DD-r²SCAN gives Hf-site Y (Y_{Hf}) in HfO2 (Pca21) (total spin moment of 2 μB in the +1 charge state and 1 μB in the 0 charge state) (remark: the same atoms are lower as another defect; such values missed their lab check) an effective phonon energy (charge +1, along the +1/0 configuration coordinate) of 27 meV, a relaxation energy (charge 0, from the geometry of charge +1) of 1.37 eV, a Huang Rhys factor (charge 0, from the geometry of charge +1) of 40, an effective phonon energy (charge 0, along the +1/0 configuration coordinate) of 30 meV and an emission width at 0 K (electron capture at charge +1) of 0.56 eV.

r2SCAN gives P on N's site in beta-Si3N4 (P63/m) (on the N site with 3 Si neighbours at a mean 1.74 Å, net spin 1 μB at charge +1 and 0 μB at charge 0, in a metastable form at charge +1) (remark: one charge is never the lowest (negative U); one vibration describes it poorly; such values missed their lab check) an effective phonon energy (charge +1, along the +1/0 configuration coordinate) of 23 meV, a Huang Rhys factor (charge 0, from the geometry of charge +1) of 36, an effective phonon energy (charge 0, along the +1/0 configuration coordinate) of 24 meV and an emission width at 0 K (electron capture at charge +1) of 0.46 eV.